Calculated properties

Calculations on RhAl3 in P63/mmc with HSE06 yield a mean density of states in a window of roughly ±0.4 eV centred on EF of 0.167 states/eV per atom. With r2SCAN-L, we obtain for a Hf substitutional on Mo in molybdenum hemicarbide (Mo2C) in P-31m (1 out of 18) a mean density of states in a window of roughly ±0.4 eV centred on EF of 0.625 states/eV per atom. Calculations on Zr2Ta2WC5 in Cm with r2SCAN+SOC yield a mean density of states in a window of roughly ±0.4 eV centred on EF of 0.284 states/eV per atom. With HSE06, we obtain for Nb4N5 in I4/m a mean density of states in a window of roughly ±0.4 eV centred on EF of 0.161 states/eV per atom. Calculations on Si substituting for Al in V6MoAl in Amm2 (1 in 4) with PBEsol yield a mean density of states in a window of roughly ±0.4 eV centred on EF of 1.065 states/eV per atom. With HSE06, we obtain for Ag substituting for Pd (11-fold site) in BaPd4B in Pnma (1 in 16) a mean density of states in a window of roughly ±0.4 eV centred on EF of 0.238 states/eV per atom. With SOGGA, we obtain for a neutral B interstitial in Ca2LaSe3 in P-3m1 (24-atom cell) a mean density of states in a window of roughly ±0.4 eV centred on EF of 0.232 states/eV per atom. With HSE06, we obtain for a Cu substitutional on Al in Co2AlSi2 in P-3m1 (1 out of 6) a mean density of states in a window of roughly ±0.4 eV centred on EF of 0.250 states/eV per atom. Calculations on a neutral Ba vacancy in Ba2ZnAl7 in P-4m2 (40-atom cell) with HSE06 yield a mean density of states in a window of roughly ±0.4 eV centred on EF of 0.300 states/eV per atom. Calculations on a Ti substitutional on Zr (14-fold site) in Zr3MoRh2 in P4/mmm (1 out of 12) with r2SCAN-L yield a mean density of states in a window of roughly ±0.4 eV centred on EF of 0.700 states/eV per atom. With PBEsol, we obtain for BaAu8Zn4 in C2/m a mean density of states in a window of roughly ±0.4 eV centred on EF of 0.304 states/eV per atom. With r2SCAN, we obtain for a neutral As antisite on the Pd site (12-fold site) in CaLaPd5As2 in P4/mmm (supercell size: 36 atoms) a mean density of states in a window of roughly ±0.4 eV centred on EF of 0.363 states/eV per atom.